{"compound": "Cd2PbGeP4", "space_group": "#82", "method": "MS2", "E_form [eV per atom]": 0.06}
{"compound": "Zr2Pd2Au", "space_group": "#63", "method": "BEEF-vdW", "remark": "doubtful: it includes the strain energy of another functional's geometry", "E_form [eV per atom]": -0.62}
{"compound": "Ti5Al3", "space_group": "#69", "method": "DFT (r2SCAN)", "E_form [eV per atom]": -0.32}
{"compound": "BiGaO3", "space_group": "Pcca", "method": "DFT-PBEsol", "E_form [eV per atom]": -1.63}
{"compound": "CaAgCuSi2", "space_group": "#119", "method": "DFT (LDA)", "remark": "doubtful: it includes the strain energy of another functional's geometry", "E_form [eV per atom]": -0.38}
{"compound": "K3NbO2SeS", "space_group": "#8", "method": "DFT (LDA)", "remark": "doubtful: it includes the strain energy of another functional's geometry", "E_form [eV per atom]": -1.84}
{"compound": "ordered Sb2Se0.5Te2.5", "space_group": "#10", "system": "nanosheet, 1 monolayer", "method": "r²SCAN+rVV10", "remark": "doubtful: it includes the strain energy of another functional's geometry", "E_form [eV per atom]": -0.10}
{"compound": "ordered Hg0.75Zn0.25Te", "space_group": "#7", "method": "DFT-PBEsol", "E_form [eV per atom]": -0.20}
{"compound": "YbGa2Al2", "space_group": "#139", "method": "hybrid DFT (HSE06)", "remark": "doubtful: it includes the strain energy of another functional's geometry", "E_form [eV per atom]": -0.37}
{"compound": "Ti2In", "space_group": "P63/mmc", "method": "SevenNet-0 (machine-learned potential)", "E_form [eV per atom]": -0.17}
{"compound": "Rh3Pd", "space_group": "P4/mmm", "method": "GAM", "remark": "doubtful: it includes the strain energy of another functional's geometry", "E_form [eV per atom]": 0.07}
{"compound": "Ca2Ag3AuGe2S4Se4", "space_group": "#3", "method": "PET-MAD-S 1.6 (machine-learned potential)", "remark": "doubtful: it relaxed to a cell whose proportions differ from the given one's by over 8%", "E_form [eV per atom]": -0.76}
{"compound": "In2Al", "space_group": "#70", "method": "vdW-DF", "remark": "doubtful: it includes the strain energy of another functional's geometry", "E_form [eV per atom]": 0.14}
{"compound": "SrPb2B3P3O15", "space_group": "C2", "method": "optB86b-vdW", "remark": "doubtful: it includes the strain energy of another functional's geometry", "E_form [eV per atom]": -2.48}
{"compound": "MnNi2", "space_group": "#141", "method": "PET-OMat-S (machine-learned potential)", "E_form [eV per atom]": -0.09}
{"compound": "NbVO5", "space_group": "#11", "method": "DFT-PBEsol", "E_form [eV per atom]": -2.50}
{"compound": "Cs2HgBr", "space_group": "#63", "method": "OFR2", "remark": "doubtful: it includes the strain energy of another functional's geometry", "E_form [eV per atom]": -1.08}
{"compound": "GeGaF5", "space_group": "C2/c", "method": "DFT (r2SCAN)", "E_form [eV per atom]": -2.56}
{"compound": "Fe5Pt3PdNi", "space_group": "#99", "method": "DFT (r2SCAN)", "E_form [eV per atom]": -0.23}
{"compound": "Ti5Mn4Co", "space_group": "#123", "method": "r²SCAN+rVV10", "remark": "doubtful: it includes the strain energy of another functional's geometry", "E_form [eV per atom]": -0.23}
{"compound": "LaIrNi2", "space_group": "#160", "method": "hybrid DFT (HSE06)", "remark": "doubtful: it includes the strain energy of another functional's geometry", "E_form [eV per atom]": -0.35}
{"compound": "PtGe2", "space_group": "P21/c", "method": "PET-OMat-S (machine-learned potential)", "E_form [eV per atom]": -0.35}
{"compound": "platinum ditelluride (PtTe2)", "space_group": "#186", "lab value": "PtTe2 (P-3m1): formation enthalpy -14 kcal/mol (298 K)", "method": "r²SCAN+D3(BJ)", "E_form [eV per atom]": -0.42}
{"compound": "Hf4NiPtSi6", "space_group": "Fmm2", "method": "DFT (r2SCAN)", "E_form [eV per atom]": -0.70}